formula & symmetry & system & method & V/N [Å3/atom] \\
\hline
rhombohedral BiAlO₃ & R3c, No. 161 & +1.2% strain applied along the [112̄0] axis & HSE06 & 11.2 \\